AuPd$_6$Hf (#123) | r2SCAN meta-GGA | unsigned quadrupole coupling constant (QCC) of Au 22.4 MHz | position of the highest-frequency peak in the gold NQR spectrum 11.2 MHz
PtHgMgO$_4$ (#74) | r2SCAN meta-GGA | unsigned quadrupole coupling constant (QCC) of Hg 265 MHz | position of the highest-frequency peak in the mercury NQR spectrum 135 MHz
AlAu$_4$ (#87) | r2SCAN meta-GGA | unsigned quadrupole coupling constant (QCC) of Al 0.144 MHz | position of the highest-frequency peak in the aluminum NQR spectrum 0.043 MHz
BaAu2GeSe4 (I222) | r²SCAN+rVV10 | unsigned quadrupole coupling constant (QCC) of Au 519 MHz | position of the highest-frequency peak in the gold NQR spectrum 260 MHz | electric field gradient asymmetry η at the germanium nucleus 0.26
HgTl$_2$NaCl$_5$ (#36) | r²SCAN+rVV10 | unsigned quadrupole coupling constant (QCC) of Hg 122 MHz | position of the highest-frequency peak in the mercury NQR spectrum 66.0 MHz
AuNi$_4$La$_2$P$_3$ (#115) | r2SCAN meta-GGA | unsigned quadrupole coupling constant (QCC) of Au 184 MHz | position of the highest-frequency peak in the gold NQR spectrum 91.9 MHz
SrAuTeO6 (C2) | r2SCAN meta-GGA | unsigned quadrupole coupling constant (QCC) of Au 127 MHz | position of the highest-frequency peak in the gold NQR spectrum 69.0 MHz | electric field gradient asymmetry η at the tellurium nucleus 0.06
Ga$_3$IrRu$_2$ (#123) | r2SCAN meta-GGA | unsigned quadrupole coupling constant (QCC) of Ir 96.8 MHz | position of the highest-frequency peak in the iridium NQR spectrum 48.4 MHz
IrRuLaP$_2$ (#129) | r2SCAN meta-GGA | unsigned quadrupole coupling constant (QCC) of Ru 8.25 MHz | position of the highest-frequency peak in the ruthenium NQR spectrum 2.48 MHz | iridium electric field gradient (V$_{zz}$) 0.57 ×10²¹ V/m² | electric field gradient asymmetry η at the iridium nucleus 0.00 | unsigned quadrupole coupling constant (QCC) of Ir 11.2 MHz | position of the highest-frequency peak in the iridium NQR spectrum 5.61 MHz
Sr2Ag4AuZn3 (P-4m2) | r2SCAN meta-GGA | unsigned quadrupole coupling constant (QCC) of Au 112 MHz | position of the highest-frequency peak in the gold NQR spectrum 55.9 MHz
BeHgCsF$_6$ (#5) | r2SCAN meta-GGA | unsigned quadrupole coupling constant (QCC) of Hg 95.9 MHz | position of the highest-frequency peak in the mercury NQR spectrum 48.8 MHz
AuCs$_2$Br$_4$ (#123) | r²SCAN+rVV10 | unsigned quadrupole coupling constant (QCC) of Au 278 MHz | position of the highest-frequency peak in the gold NQR spectrum 139 MHz